## Rh(hfac)(CO)2 adsorbed on Rh(211) precovered with 1.1 hfac per nm², 1.78 nm² cell, hfac: hexafluoroacetylacetonate
rev-vdW-DF2 results
longest C-C bond length in the adsorbate: 1.53 Å
longest C-F bond length in the adsorbate: 1.37 Å